GeK2MnTe4 (I-42m) by r2SCAN+rVV10 → nearest neighbours (Ge–Te) 2.61 Å, nearest neighbours (Mn–Te) 2.77 Å, nearest neighbours (K–K) 3.53 Å
BrHg2Sb3 (C2/c) by r2SCAN+rVV10 → nearest neighbours (Hg–Sb) 2.70 Å, nearest neighbours (Hg–Br) 3.05 Å
Ag6F12Tl (R-3) by r2SCAN → nearest neighbours (Tl–F) 2.17 Å, nearest neighbours (Ag–F) 2.18 Å
AgGaLaMg (F-43m) by r2SCAN → nearest neighbours (La–Ag) 3.10 Å, nearest neighbours (La–Ga) 3.10 Å, nearest neighbours (Mg–Ag) 3.10 Å
PaPu2Rb3Se6 (C2/m) by r2SCAN+rVV10 → nearest neighbours (Pa–Se) 2.90 Å, nearest neighbours (Pu–Se) 2.98 Å, nearest neighbours (Rb–Se) 3.41 Å
NaAuSn (Pnma) by r2SCAN → nearest neighbours (Au–Sn) 2.73 Å, nearest neighbours (Na–Au) 3.17 Å
BiMn7O12 (C2/m) by r2SCAN+U → nearest neighbours (Mn–O) 1.93 Å, nearest neighbours (Bi–O) 2.61 Å
O7Sr3Tc2 (I4/mmm) by r2SCAN → nearest neighbours (Tc–O) 1.97 Å, nearest neighbours (Sr–O) 2.44 Å